First-principles data

Calculations on WO$_{2}$F$_{4}$²⁻ (aq) (octahedral, singlet) with B3LYP-D4/C-PCM with no outer waters yield a highest normal-mode frequency (harmonic) of 932 cm-1.